Simulation summary

formula & system & theory & remark & gas-phase electronic contribution to ΔG‡ at 25 °C [kJ/mol] & continuum solvation component of the Gibbs free energy barrier at 25 °C [kJ/mol] & zero-point vibrational energy (ZPVE) contribution to the Gibbs energy of activation at 25 °C [kJ/mol] & thermal enthalpy contribution to ΔG‡ at 25 °C [kJ/mol] & entropic contribution (−TΔS‡) to the Gibbs free energy of activation at 25 °C [kJ/mol] \\
\hline
the aqueous cleavage of the Si-N bond of Si(OH)3-NHSi(NH2)3 (a cluster model of silicon nitride) by H3PO4 & 3 further explicit waters, etchant at 1 mol/L, associative path & ωB97M-V/SMD//B3LYP-D4 & this method missed its lab check; ωB97M-V's Si-N barriers are far below those from measured etch rates & 46.6 & 10.4 & -3.6 & 0.4 & -2.7 \\